| formula | case | method | remark | result |
|---|---|---|---|---|
| Ir(211) slab with adsorbed atomic P | - | RPBE//rev-vdW-DF2 | the same calculation in rev-vdW-DF2 missed its lab check | reaction energy of formation from gaseous PH3 and gaseous H2 -2.30 eV |
| Al(CH3)2 adsorbed on the Al-terminated (001) face of θ-CuAl2 after copper preadsorption to 21.9 atoms per nm² | 1.46 nm² of surface per periodic cell | r2SCAN+rVV10//rev-vdW-DF2 | the same calculation in rev-vdW-DF2 missed its lab check on clean surfaces; the surface itself rearranges; the layer rearranges into a lower form than its reference; an adsorbed state may be short-lived; the layer has a lower arrangement that the search missed; the layer is metastable | formation energy referenced to solid Al and gas-phase CH4 and H2 -0.34 eV; change in E_ads with respect to the pristine surface (positive = less strongly bound) -1.09 eV |